Calculated properties

| Crystal | Space group | Case | Functional | Remark | Result |
|---|---|---|---|---|---|
| α-cristobalite SiO2(101) with 4.9 single silanols per nm² | - | band of the C-C stretch of CH2 bonded to two C (mixed with the rock of CH2 bonded to two C; wag of CH2 bonded to two C; the highest in wavenumber of 4 such; one mode per cell) at the reacting site after the step O-H* + Ir(EtCp)(cod) → O-Ir(cod)* + EtCpH (cod = 1,5-cyclooctadiene), 1.6 nm² cell | r2SCAN+rVV10 | such values missed their lab check in r2SCAN+rVV10; the product may have lower forms | harmonic frequency 1099 cm-1 |
| TiN(111) terminated by a full O layer in the next N positions, with H bound to one O in three | - | band of the Si-O stretch of O bonded to Si and three Ti (mixed with the symmetric Ti-O stretch of O bonded to Si and three Ti; one mode per cell) at the reacting site after the step O-H* + SiMe3(NMe2) → O-SiMe3* + HNMe2, 0.9 nm² cell | rev-vdW-DF2 | such values missed their lab check in r2SCAN+rVV10; an idealized termination; the product may have lower forms | harmonic frequency 706 cm-1 |
| pristine Mo(110) slab | - | band of the Ti-Cl stretch of Cl bonded to Mo and Ti (one mode per cell) at the reacting site after the step TiCl3* → TiCl2* + Cl* (earlier: TiCl4 dissociates at its bond to Cl), 1.1 nm² cell | r2SCAN+rVV10 | such values missed their lab check in r2SCAN+rVV10; the product may have lower forms | harmonic frequency 364 cm-1 |
| HfZrO4 | Pc | Al on Zr's site next to N on O's site, polar orthorhombic phase, Hf and Zr in alternate (001) planes, charge +3, at a 3-fold site of O, C1 symmetry, local vibrational mode: the 2nd highest of 2, an asymmetric O-N-O stretch | PBEsol at r2SCAN's lattice | its lab check passed, but had no case like this | harmonic vibrational frequency 945 cm-1 |
| β-Si3N4(0001) with 6.0 NH2 and 6.0 NH per nm² | - | gain peak (mostly the bend of NH bonded to two Si; the lower in wavenumber of 2 such) in the infrared difference spectrum (after less before, reacting groups only, field normal to the surface, 20 cm-1 line width) of the step N-H* + SiHCl3 → N-SiHCl2* + HCl, 1.5 nm² cell | r2SCAN+rVV10 | such values missed their lab check in r2SCAN+rVV10; the product may have lower forms | harmonic frequency 1205 cm-1 |
| zinc blende indium phosphide | F-43m | Mg–H complex (Mg_In–H_i), charge 0, C3v symmetry, local vibrational mode: the 3rd highest of 8, 2-fold degenerate | r2SCAN | the cell may be too small | harmonic vibrational frequency 387 cm-1; harmonic frequency calculated in the 64-atom host supercell with one k-point 381 cm-1; vibrational frequency in the harmonic approximation with magnesium-26 rather than magnesium-24 in the defect center 385 cm-1 |
| bare Rh(111) | - | band of the antisymmetric Co-C stretch of CH bonded to two C and Co (2 modes per cell) at the reacting site after the step CoCp(CO)2 → Co(C5H5)(CO)* + CO*, 1.0 nm² cell | r2SCAN+rVV10 | such values missed their lab check in r2SCAN+rVV10; the product may have lower forms | intensity-weighted centroid of the harmonic frequencies 364 cm-1; harmonic frequency of the deuterated isotopologue (D replacing H) 346 cm-1 |
| alpha-tin monoxide | - | In–N complex (In_Sn–N_O), charge 0, Cs symmetry, local vibrational mode: the highest of 2 | RPBE at r2SCAN's lattice | its lab check passed, but had no case like this | harmonic vibrational frequency 566 cm-1 |
| wurtzite gallium nitride | - | Sc–N complex (Sc_Ga–N_i), charge -1, C1 symmetry, local vibrational mode: the 4th highest of 5, in a phonon gap | r2SCAN | its lab check passed, but had no case like this; the structure may be metastable in r2SCAN | harmonic vibrational frequency 414 cm-1; harmonic frequency ω with nitrogen-15 substituted for the defect's nitrogen-14 atom 409 cm-1 |
| 4H-silicon carbide | - | complex formed by substitutional Mg on the Si site and substitutional vanadium on the Si site, 4H polytype, charge 0, Cs symmetry, local vibrational mode: the 2nd highest of 3, mostly of atoms other than the defect's Mg, in a phonon gap | r2SCAN | its lab check passed, but had no case like this; a nearby empty level may soften the modes too much | harmonic vibrational frequency 682 cm-1; harmonic frequency calculated in the 96-atom host supercell with one k-point 711 cm-1; vibrational frequency in the harmonic approximation with magnesium-26 rather than magnesium-24 in the defect center 682 cm-1; wavenumber ν̃ in the harmonic approximation (C-13 rather than C-12 at a site 2.08 Å away from the defect's Mg) 668 cm-1 |
| AlN(10-10) surface with each top-layer Al capped by one NH2 and each top-layer N by one H | - | band of the antisymmetric Al-N stretch of NH bonded to three Al (one mode per cell) at the reacting site after the step N-H* + HfCl4 → N-HfCl3* + HCl, 0.9 nm² cell | rev-vdW-DF2 | the product may have lower forms; less sure, as it couples to atoms that were held | harmonic frequency 691 cm-1 |
| 2H-molybdenum disulfide | - | N–O complex (N_S–O_S), 2H polytype, at the measured lattice, charge -1, C3v symmetry, local vibrational mode: the highest of 3, shared by the defect's N and O | r2SCAN | - | harmonic vibrational frequency 696 cm-1; harmonic frequency ω with nitrogen-15 substituted for the defect's nitrogen-14 atom 684 cm-1; harmonic frequency ω with the defect oxygen atom labeled as ¹⁸O instead of ¹⁶O 681 cm-1 |
| dimerized Si(100)-(2×1) slab with one Si–NH2 and one Si–H bond per dimer (all Si–NH2 on the same side of the row) | - | band of the rock of CH3 bonded to Si (the 3rd highest in wavenumber of 3 such; one mode per cell) at the reacting site after the step N-H* + SiMe3(NMe2) → N-SiMe3* + HNMe2, 1.2 nm² cell | rev-vdW-DF2 | the product may have lower forms | harmonic frequency 651 cm-1 |
| pristine Ru(0001) slab | - | gain peak (mostly the symmetric C-H stretch of CH3 bonded to Pt) in the infrared difference spectrum (after less before, reacting groups only, field normal to the surface, 20 cm-1 line width) of the step Pt(MeCp)Me3 → C9H15Pt* + H* (Pt(MeCp)Me3 dissociates at a C-H bond of the ring's methyl), 1.0 nm² cell | r2SCAN+rVV10 | such values missed their lab check in r2SCAN+rVV10; the product may have lower forms | harmonic frequency 3008 cm-1 |
| diamond-cubic Ge | Fd-3m | Al on Ge's site next to N on Ge's site, at the measured lattice, charge 0, C3v symmetry, local vibrational mode: the highest of 4, shared by the defect's N and Al | RPBE | - | harmonic frequency calculated in the 64-atom host supercell with one k-point 514 cm-1 |
| wurtzite beryllium oxide | - | B–H complex (B_Be–H_i), charge 0, Cs symmetry, local vibrational mode: the highest of 3, mainly a stretch of B-H | PBEsol at r2SCAN's lattice | - | harmonic vibrational frequency 2861 cm-1 |
| pristine Ir(111) slab | - | band of the antisymmetric Mo-O stretch of O bonded to Ir and Mo (one mode per cell) at the reacting site before the step MoO2Cl* → MoO2* + Cl* (earlier: MoO2Cl2 dissociates at its bond to Cl), 1.0 nm² cell | PBEsol | such values missed their lab check in r2SCAN+rVV10 | harmonic frequency 771 cm-1 |
| a-InGaZnO4 (6.9 OH/nm²) | - | band of the bend of OH bonded to Ga and In (the higher in wavenumber of 2 such; one mode per cell) at the reacting site after the step O-MoO2Cl* + H2O → O-MoO2(OH)* + HCl (earlier: MoO2Cl2 binds at O-H and loses Cl as HCl), 1.2 nm² cell | PBEsol | such values missed their lab check in r2SCAN+rVV10; one small patch, and a learned potential made the glass; the product may have lower forms | harmonic frequency 1055 cm-1 |
| 2H-tungsten diselenide | - | O–vacancy complex (O_Se–V_Se), 2H polytype, at the measured lattice, charge -1, Cs but nearly C3v symmetry, local vibrational mode: the 2nd highest of 3 | HSE06 | - | harmonic vibrational frequency 501 cm-1 |
| rutile SnO2 | P42/mnm | N on O's site next to interstitial H, charge 0, Cs symmetry, local vibrational mode: the 3rd highest of 4, a bend or wag of H across its bond to N | HSE06 at r2SCAN's lattice | - | harmonic vibrational frequency 976 cm-1 |
| cubic calcium fluoride | Fm-3m | Na–O complex (Na_Ca–O_F), charge +2, Cs symmetry, local vibrational mode: the 2nd highest of 2 | r2SCAN | the structure may be metastable in r2SCAN; the structure changed as it relaxed | harmonic vibrational frequency 550 cm-1; harmonic frequency calculated in the 72-atom host supercell with one k-point 553 cm-1; harmonic frequency ω with the defect oxygen atom labeled as ¹⁸O instead of ¹⁶O 533 cm-1 |
| bixbyite In2O3 | Ia-3 | Si on In's site next to Si on In's site, charge +2, C1 symmetry, local vibrational mode: the 2nd highest of 8 found about its light atoms, mainly a stretch of O-Si | HSE06 at r2SCAN's lattice | its lab check passed, but had no case like this; further local modes may be missing | harmonic vibrational frequency 813 cm-1 |
| hydroxylated α-Al2O3(0001) with a bridging OH density of 15.3 nm⁻² | - | band of the symmetric Si-C stretch of CH3 bonded to Si (one mode per cell) at the reacting site before the step O-SiMe3* + ZnEt2 → O-ZnEt* + SiMe3Et (earlier: SiMe3(NMe2) binds at O-H and loses NMe2 as HNMe2), 1.4 nm² cell | rev-vdW-DF2 | such values missed their lab check in r2SCAN+rVV10 | harmonic frequency 616 cm-1 |
| quartz-type germanium dioxide | - | substitutional P on the Ge site (P_Ge), charge +1, C2 symmetry, local vibrational mode: the 5th highest of 9, in a phonon gap | r2SCAN | its lab check passed, but had no case like this | harmonic vibrational frequency 665 cm-1 |